At the r2SCAN meta-GGA level, SrPtAs2O5 (Pnma) shows a calculated E_g^dir of 2.31 eV.
According to HSE06 hybrid DFT, Ca2Cu5Co4AuGe4O24 (P222) has a calculated E_g^dir of 1.45 eV.